Simulation summary

crystal, space group, system, theory, result
AlBAs2, R3m, "+2% biaxial strain in (0001), no Poisson relaxation", PBEsol, mean NN distance 2.201 Å; shortest Al nearest-neighbour distance 2.383 Å; maximum first-shell bond length around aluminum 2.483 Å
Ba2GeS4, Ama2, at the lattice parameters of Ba2SiS4, r2SCAN, mean NN distance 2.443 Å; Ge-site bond length averaged over the 4 nearest neighbours 2.226 Å
ordered Pb2HgSe2Te0.5S0.5, Cm, at the lattice parameters of Cd4Hg2Se4TeS, r2SCAN, mean NN distance 2.850 Å; Pb-site bond length averaged over the 4 nearest neighbours 3.021 Å
Mo2Ru3Ag2Rh, Amm2, at the lattice parameters of Mo2Ru3Ir2Rh, r2SCAN, mean NN distance 2.634 Å; Ag-site bond length averaged over the 12 nearest neighbours 2.721 Å
ordered In0.25Ga0.75P0.5Sb0.5, R3m, shear strain of +1.5% between the [11-20] and [1-100] directions, r2SCAN, mean NN distance 2.489 Å; shortest Sb nearest-neighbour distance 2.591 Å; maximum first-shell bond length around antimony 2.791 Å
CdSe, P4_2/mnm, at the lattice parameters of CdS, HSE06, mean NN distance 2.519 Å; Se-site bond length averaged over the 4 nearest neighbours 2.556 Å
CsRb2Ir3Se6, Cm, at the lattice parameters of CsRb2Ir3S6, HSE06, mean NN distance 2.629 Å; Se-site bond length averaged over the 3 nearest neighbours 2.461 Å
La2AuGe, Fm-3m, on the lattice of La2ZnGe, r2SCAN, mean NN distance 3.243 Å; Au-site bond length averaged over the 8 nearest neighbours 3.243 Å
Cs2HgPo2, C2/m, "uniaxial strain ∥ [001]: +1.5%, transverse dimensions constant", PBEsol, mean NN distance 3.216 Å; shortest Po nearest-neighbour distance 2.714 Å; maximum first-shell bond length around polonium 2.714 Å
MgTaCu2, P4/mmm, at the lattice parameters of MgTaRu2, r2SCAN, mean NN distance 2.690 Å; Cu-site bond length averaged over the 14 nearest neighbours 2.889 Å
LaLuCu2O2Te2, P4mm, at the lattice parameters of LaLuCu2O2Se2, HSE06, mean NN distance 2.402 Å; Te-site bond length averaged over the 4 nearest neighbours 2.573 Å
Ag2LiGaF6, Fm-3m, at the lattice parameters of K2LiGaF6, r2SCAN, mean NN distance 2.099 Å; Ag-site bond length averaged over the 12 nearest neighbours 2.803 Å